DFT results

formula & space group & method & remark & energy of mixing ΔE$_{mix}$ (reference states: BaCuAs and BaAuAs, both in space group P63/mmc) [meV per atom] \\
\hline
Ba4Cu3AuAs4 & Imm2 & GAM & doubtful: it includes the strain energy of another functional's geometry & 4.023 \\